Computed values

formula	space group	system	method	remark	isotropic hyperfine parameter a for ²⁷Al [MHz]	axial part b of the aluminum-27 hyperfine interaction (A∥ = A_iso + 2b) [MHz]
α-aluminum(III) oxide	R-3c	Al-site Zn adjacent to Al-site Y, charge +2, spin 3/2, about C1 symmetry, nucleus: Al with 6 O at 1.83 to 2.00 Å, 1.91 Å from the atom with the most spin	PBEsol on HSE06 geometries	the ground state is unsure; the isotropic part lacks core polarization	-5.90	0.24
wurtzite AlN	P63mc	Hf on Al's site next to Zn on Al's site, charge +1, spin 1/2, about Cs symmetry, nucleus: Al with 4 N at 1.87 to 1.90 Å, 1.9 Å from the atom with the most spin	DD-PBE0 on HSE06 geometries	the isotropic part lacks core polarization	-24.5	1.09